Computed values

Compound  Functional  Remark  Work of separation [J/m²]
C(0001) (P63/mmc)/Ca2SnO4(010) (Pbam) interface  r2SCAN+rVV10  this method failed a lab check: work of separation  0.403